Calculated properties

When an O atom (bonded to 3 In and 1 Zn; 3.79 Å from the defect) at interstitial H (charge +1; as a hydroxyl; nearest metals Zn at 2.4 Å, Zn at 2.4 Å, In at 2.5 Å, In at 2.6 Å and Ga at 2.7 Å) in In-Ga-Zn oxide (amorphous, 2:1:2 metal atomic ratio) is calculated with r²SCAN (remark: such values missed their lab check; a learned potential made the glass), the ¹⁷O quadrupolar coupling constant C_Q is 2.41 MHz and the η (EFG) is 0.47.
We ran r²SCAN on an O atom (bonded to 3 Ga; 1.81 Å from the defect) at an O vacancy (charge +2; the missing O was bonded to 3 Ga; nearest metals Ga at 2.2 Å, Ga at 2.4 Å, Ga at 2.5 Å, Ga at 2.5 Å and Ga at 2.8 Å) in amorphous gallium zinc oxide with an atomic Ga:Zn ratio of 5:1 (remark: such values missed their lab check; a learned potential made the glass; includes a lasting rearrangement of the glass) and found that its ¹⁷O quadrupolar coupling constant C_Q is 3.18 MHz and its η (EFG) is 0.62.
We ran r²SCAN on an O atom (bonded to 4 Ga; to 3 Ga without the defect; 2.71 Å from the defect) at interstitial H (charge -1; as H on metal; nearest metals Ga at 1.5 Å, Ga at 2.6 Å, Ga at 2.6 Å, In at 2.9 Å and Zn at 3.2 Å) in In-Ga-Zn oxide (amorphous, 1:4:1 metal atomic ratio) (remark: such values missed their lab check; a learned potential made the glass; usually not the lowest form at this charge; includes a lasting rearrangement of the glass) and found that its ¹⁷O quadrupolar coupling constant C_Q is 2.02 MHz and its η (EFG) is 0.39.
When an O atom (bonded to 4 In; 2.78 Å from the defect) at an O vacancy holding one H (charge -1; as H on metal; the missing O was bonded to 4 In; nearest metals In at 1.9 Å, In at 2.2 Å, In at 2.4 Å, In at 2.4 Å and In at 3.4 Å) in amorphous In2O3 (a-In2O3) is calculated with LAK on r2SCAN geometries (remark: such values missed their lab check; a learned potential made the glass; it may ionize in a larger cell; metals trap two of the electrons, and in HSE06 such forms are almost never as stable as charge +1; includes a lasting rearrangement of the glass), the ¹⁷O quadrupolar coupling constant C_Q is 4.18 MHz.